First-principles data

Formula; Symmetry; System; Functional; Remark; Result
orthorhombic Ga1 Zn3 Zr2; Fmmm; -; TASK; -; D(E) averaged from about 0.4 eV below to about 0.4 eV above E_F 0.415 states/eV per atom
tetragonal Ag1 Al1 Ga1 Pd5; I4mm; -; MS0; -; average volume per atom 14.6 Å^3/atom
orthorhombic Fr8 Hf1 Te8 Zr1; Amm2; -; r2SCAN50; -; theoretical smallest valence-to-conduction band gap at the same k-point 5.082 eV
CaCoSb2; P4/nmm; at 8 GPa; PBEsol; -; "D(E) averaged from about 0.2 eV below to about 0.2 eV above E_F 0.546 states/eV per atom; spin polarisation in the vicinity of the Fermi level 11.49 %; highest spin moment of any atom 0.507 Bohr magnetons; orbital magnetic moment of the most magnetic element 0.035 Bohr magnetons"
rhombohedral Mn3 O2 Sn2; R3̄m; -; PBEsol; -; "D(E) averaged from about 0.2 eV below to about 0.2 eV above E_F 0.334 states/eV per atom; spin polarisation in the vicinity of the Fermi level -81.70 %; highest spin moment of any atom 1.724 Bohr magnetons"
rhombohedral C1 Hf2 In2; R3̄m; -; PBEsol; -; softest optical mode frequency at q = 0 (negative if unstable) 52.46 1/cm
cubic Co1 In1; Pm3̄m; -; SevenNet-0 (machine-learned potential); -; "polycrystalline P-wave velocity 4.257 km/s; transverse elastic wave velocity in the polycrystal 1.588 km/s; Θ_D (elastic) 216.1 K"
orthorhombic Ba3 O9 Ti2 Zr1; Cmmm; under 6 GPa; WC; -; electron effective mass 0.56 m_0
Ti2Co3Ni2Al3; P4mm; -; MS0; -; "D(E) averaged from about 0.2 eV below to about 0.2 eV above E_F 0.425 states/eV per atom; spin polarisation in the vicinity of the Fermi level 38.77 %; highest spin moment of any atom 1.282 Bohr magnetons"
TiVSi; P4/nmm; -; HSE06; doubtful: the cell is unstable against strain in DFT; "C11 185.2 GPa; C12 228.1 GPa; C13 93.90 GPa; C33 389.9 GPa; C44 110.0 GPa"
β-PbO2; P42/mnm; +3% shear strain between [001] and [110]; SevenNet-0 (machine-learned potential); -; "energy difference ΔE with respect to the unstrained lattice 1.636 meV atom⁻¹; shearing stress (τ) 1.198 GPa"
orthorhombic Al1 Co1 Mo1 Ti3; Amm2; -; r2SCAN; -; average volume per atom 15.2 Å^3/atom
rhombohedral Cs1 F6 Fe1; R3̄; -; vdW-DF-cx; -; net magnetization 0.38 Bohr magnetons per atom
rhombohedral F6 Pb1 Re1; R3̄m; -; DD-RSH-CAM; -; highest spin moment of any atom 1.873 Bohr magnetons
cubic Ca2 Nb1 O6 Sc1; Fm3̄m; -; PBEsol; -; softest optical mode frequency at q = 0 (negative if unstable) -230.4 1/cm
hexagonal As1 C2 Hf4 S1; P6̄m2; +0.5% strain applied along the [0001] axis; PBEsol; -; theoretical band gap E_g 0.00 eV